{"compound": "Y2Sc3AlN6", "space_group": "C2/m, monoclinic", "method": "GW (G0W0 from PBEsol)", "calculated VBM–CBM gap [eV]": 1.0}
{"compound": "TiWO5", "space_group": "I4mm", "method": "revPBE", "cell volume per atom [Å3/atom]": 18}
{"compound": "Sr2BiTaO6", "space_group": "Pmm2, orthorhombic", "system": "at 6 GPa", "method": "PET-OMAD-S+D3(BJ) (machine-learned potential)", "cell volume per atom [Å3/atom]": 15}
{"compound": "AlPb2NbO6", "space_group": "Pmm2, orthorhombic", "method": "MACE-MPA-0 (machine-learned potential)", "enthalpy of formation [eV atom⁻¹]": -2.2}
{"compound": "ordered In0.75Al0.25N", "space_group": "R3m, rhombohedral", "method": "DFT-HSE06", "calculated VBM–CBM gap [eV]": 1.0}
{"compound": "HfSn3O8", "space_group": "Pmm2, orthorhombic", "method": "CHGNet 0.3.0 (machine-learned potential)", "cell volume per atom [Å3/atom]": 12}
{"compound": "CoPd5Ge2Si", "space_group": "Pm, monoclinic", "method": "DFT-PBE", "DOS within ~0.2 eV of EF [states/eV per atom]": 0.529, "DOS spin polarization near EF [%]": -56.94, "largest on-site spin moment [μ_B]": 1.111}
{"compound": "Zr2VCN2", "space_group": "P3m1, trigonal", "method": "DFT-PBE", "enthalpy of formation [eV atom⁻¹]": -1.2}
{"compound": "HgTiO2Cl2", "space_group": "Pmm2, orthorhombic", "method": "DFT (LDA)", "electron band mass [m_e]": 0.63}
{"compound": "β-divanadium nitride", "system": "+1% uniaxial strain along [11-20]", "method": "DFT-PBEsol", "cell length a [Å]": 4.869, "c [Å]": 4.496, "density [g/cm3]": 6.216, "average distance from each atom to its closest neighbor [Å]": 1.978, "minimum distance from N to its nearest neighbors [Å]": 1.976, "largest N–ligand distance in the first coordination shell [Å]": 1.987, "measured": "unstrained V2N (P-31m): density = 5.99 g/cm³; unstrained V2N (β, hexagonal ε-Fe2N type, P-31m): a = 4.91, c = 4.541 Å (at nitrogen-rich phase boundary)"}
{"compound": "TiVGe2", "space_group": "Pmm2, orthorhombic", "system": "+2.25% shear strain between [001] and [010]", "method": "DFT-r2SCAN", "DOS within ~0.2 eV of EF [states/eV per atom]": 0.608, "⟨vF⟩ [10⁵ m/s]": 4.371}
{"compound": "rhombohedral barium titanium oxide", "system": "+1.6% biaxial strain in the (0001) plane", "method": "rigid-ion Morse (force field)", "remark": "doubtful", "E_strained − E_unstrained [meV/atom]": 7.401, "mean in-plane normal stress in the tension-positive convention [GPa]": 5.623}